First-principles data

According to r2SCAN+U, La2CuTi3O10 (I-4m2) has a largest local spin moment inside an integration sphere of 0.70 μB.
According to r2SCAN+U, FrVMo2O8 (P-3m1) has a largest local spin moment inside an integration sphere of 1.47 μB.
At the r2SCAN+U level, Cs2MnF5 (P4/mmm) shows a largest local spin moment inside an integration sphere of 3.29 μB.
According to r2SCAN+U+rVV10, Rb2MoOBr5 (I4mm) has a largest local spin moment inside an integration sphere of 0.43 μB.